Computed values

HSE06 on r2SCAN+rVV10 geometries predicts that F substituting for O at the 180° domain wall on (213̄0) in wurtzite ZnO (kinked IDB*, kink spacing 2½ cells, migrating by kink motion, charge state +1, one defect per 89 Å² of wall) (remark: not checked against measurements; uncorrected for its images' field, which can attract the wall) has a barrier for the wall to step through the defect (easier direction) of 0.360 eV, a barrier for the wall to step through the defect (harder direction) of 0.362 eV, a highest overall climb for the wall to pass the defect (easier direction) of 0.632 eV and a highest overall climb for the wall to pass the defect (harder direction) of 0.686 eV.

PBEsol on r2SCAN+rVV10 geometries predicts that H⁺ bonded to N at the 180° (213̄0) domain wall in wurtzite AlN (kinked IDB*, kink spacing 2½ cells, migrating by kink motion, charge state +1, one defect per 123 Å² of wall) (remark: not checked against measurements; a lower path may be missing; uncorrected for its images' field, which can attract the wall) has a barrier for the wall to step through the defect (easier direction) of 0.896 eV, a barrier for the wall to step through the defect (harder direction) of 0.898 eV, a highest overall climb for the wall to pass the defect (easier direction) of 1.948 eV and a highest overall climb for the wall to pass the defect (harder direction) of 2.007 eV.

r2SCAN on r2SCAN+rVV10 geometries gives Na substituting for Zn at the 180° domain wall on (213̄0) in wurtzite ZnO (kinked IDB*, kink spacing 2½ cells, migrating by kink motion, charge state -1, one defect per 89 Å² of wall) (remark: not checked against measurements; uncorrected for its images' field, which can attract the wall) a barrier for the wall to step through the defect (easier direction) of 0.398 eV, a barrier for the wall to step through the defect (harder direction) of 0.402 eV, a highest overall climb for the wall to pass the defect (easier direction) of 0.612 eV and a highest overall climb for the wall to pass the defect (harder direction) of 0.657 eV.

r2SCAN on r2SCAN+rVV10 geometries predicts that Ti substituting for Al at the 180° domain wall on (101̄0) in wurtzite AlN (IDB*-type inversion domain wall (zigzag), defect in the +1 charge state, areal defect density 1/185 Å⁻², flat-wall migration) (remark: not checked against measurements; uncorrected for its images' field, which can attract the wall) has a barrier for the wall to step through the defect (easier direction) of 5.551 eV, a barrier for the wall to step through the defect (harder direction) of 5.583 eV, a highest overall climb for the wall to pass the defect (easier direction) of 6.077 eV and a highest overall climb for the wall to pass the defect (harder direction) of 6.080 eV.

LDA on r2SCAN+rVV10 geometries predicts that La substituting for Hf at the 180° domain wall on (010) in ferroelectric orthorhombic (Pca2_1) HfO₂ (tetragonal pattern not reversed, polar layers in register, biaxially strained +1% across the polar axis, charge -1, defect at (0, 0, 0) of the non-polar parent's unit cell, 53 Å² of wall per defect, wall moves with O kept in its cation tetrahedron) (remark: not checked against measurements; uncorrected for its images' field, which can attract the wall; may be far too low, as this method favours a form midway through the step) has a barrier for the wall to step through the defect (easier direction) of 0.078 eV and a barrier for the wall to step through the defect (harder direction) of 0.402 eV.